1. rhombohedral Mg3Sc2O6 (R3m): r2SCAN orientationally averaged effective hole mass (harmonic average) 1.412 m_e, Hill shear modulus 61.19 GPa, Young's modulus (Voigt–Reuss–Hill average) 160.8 GPa, stiffness matrix element C11 244.4 GPa, stiffness matrix element C12 138.2 GPa
2. tetragonal Na2InAlS4 (I-4): LDA+SOC orientationally averaged effective hole mass (harmonic average) 0.702 m_e
3. trigonal SnPtS4 (P3m1): r²SCAN+rVV10 orientationally averaged effective hole mass (harmonic average) 1.223 m_e, Hill shear modulus 26.31 GPa, Young's modulus (Voigt–Reuss–Hill average) 65.55 GPa, stiffness matrix element C11 166.2 GPa, stiffness matrix element C12 47.86 GPa
4. scheelite SrWO4 (I41/a): PBEsol (remark: doubtful) orientationally averaged effective hole mass (harmonic average) 2.404 m_e
5. HfSn2S6, 2D sheet, under an in-plane biaxial strain of +1.2%: PBEsol orientationally averaged effective hole mass (harmonic average) 0.371 m_e, energy difference ΔE with respect to the unstrained lattice 2.895 meV/atom, mean in-plane stress (σxx + σyy)/2 (negative in compression) 1.012 N/m
6. tetragonal Sr2ZrO2Te2 (I4/mmm): LDA orientationally averaged effective hole mass (harmonic average) 0.235 m_e, Hill shear modulus 48.31 GPa, Young's modulus (Voigt–Reuss–Hill average) 117.0 GPa, stiffness matrix element C11 181.5 GPa, stiffness matrix element C12 80.08 GPa
7. monoclinic Ir2Sn2SeS (Pc), biaxially strained by -2.4% in the (010) plane: r²SCAN+rVV10+SOC orientationally averaged effective hole mass (harmonic average) 0.312 m_e
8. monoclinic C10H6Tl2F4N4 (C2/m), 1 GPa: LDA (remark: doubtful) orientationally averaged effective hole mass (harmonic average) 2.255 m_e
9. monoclinic K2Li2HfSe4 (C2/m): MGGAC (remark: doubtful) orientationally averaged effective hole mass (harmonic average) 0.695 m_e
10. monoclinic C3H5ClN2S (P21/c): r²SCAN+D3(BJ) (remark: doubtful) orientationally averaged effective hole mass (harmonic average) 3.945 m_e
11. orthorhombic Ca3CdS4 (Pmmm): PBEsol (remark: doubtful) orientationally averaged effective hole mass (harmonic average) 0.698 m_e
12. monoclinic Mg6Te5Se (C2/m), under uniaxial strain of -1.2% in the [010] direction: r2SCAN orientationally averaged effective hole mass (harmonic average) 0.359 m_e, energy difference ΔE with respect to the unstrained lattice 1.019 meV/atom, uniaxial stress (+ tensile, − compressive) -1.081 GPa
13. tetragonal CdPb4Se5 (I4/mmm), biaxially strained by -1% in the (110) plane: r2SCAN orientationally averaged effective hole mass (harmonic average) 0.248 m_e, energy difference ΔE with respect to the unstrained lattice 2.351 meV/atom, mean in-plane normal stress in the tension-positive convention -1.373 GPa
14. monoclinic Cs2CdAsH (P21/m): HSE06 (remark: doubtful) orientationally averaged effective hole mass (harmonic average) 2.878 m_e
15. CdGa4Sb4Se (R3m): r2SCAN orientationally averaged effective hole mass (harmonic average) 0.066 m_e
16. rhombohedral Cd3HgSe4 (R3m): r2SCAN orientationally averaged effective hole mass (harmonic average) 0.136 m_e, Hill shear modulus 14.83 GPa, Young's modulus (Voigt–Reuss–Hill average) 40.57 GPa, stiffness matrix element C11 76.22 GPa, stiffness matrix element C12 41.28 GPa
17. C18H14O2Se2 (P-1): r²SCAN+rVV10 (remark: doubtful) orientationally averaged effective hole mass (harmonic average) 1.447 m_e
18. monoclinic Zn2GaAl3O8 (Cm), using the Zn2InAl3O8 cell parameters: r2SCAN (remark: doubtful) orientationally averaged effective hole mass (harmonic average) 1.929 m_e
19. KBa2BiO5 (Immm), -1.5% biaxial strain in the (010) plane: LAK (remark: doubtful) orientationally averaged effective hole mass (harmonic average) 1.898 m_e
20. monoclinic SnGaSiN3 (Cc): PBEsol orientationally averaged effective hole mass (harmonic average) 1.555 m_e, median photon energy hν for optical transitions 5.125 eV
21. trigonal RbLiPtF6 (P312): LDA (remark: doubtful) orientationally averaged effective hole mass (harmonic average) 5.585 m_e
22. orthorhombic Ba2SrTi3O9 (Amm2), biaxially strained by -3% in the (010) plane: PBEsol orientationally averaged effective hole mass (harmonic average) 1.149 m_e, energy difference ΔE with respect to the unstrained lattice 26.73 meV/atom, mean in-plane normal stress in the tension-positive convention -12.09 GPa
23. scheelite-type PbWO4 (I41/a), +1% uniaxial strain along [001], other dimensions held: LDA orientationally averaged effective hole mass (harmonic average) 1.555 m_e
24. triclinic CuAg3Hg2Si2S8 (P1), 1 GPa: AM05 orientationally averaged effective hole mass (harmonic average) 0.730 m_e